Calculated properties

compound  space group  case  theory  remark  result
BiMn2Sb (11-20) surface  P-6m2, no. 187  8.4-Å-thick slab  WC  doubtful: it includes the strain energy of another functional's geometry  γ_surf 1.07 J/m2
Al8CuNiZn2  P422, no. 89  -  PBE  doubtful: it includes the strain energy of another functional's geometry  formation energy -0.14 eV/atom
MoS3TeW  Pm, no. 6  2D sheet, N = 2 layers  PET-OMat-S+D3(BJ) (machine-learned potential)  -  cleaving energy 0.56 J/m2
RuB2  Pmmn  (100) surface, 7.1 Å film  r²SCAN+rVV10  -  density of states within about 0.2 eV of the Fermi energy 0.288 states/eV per atom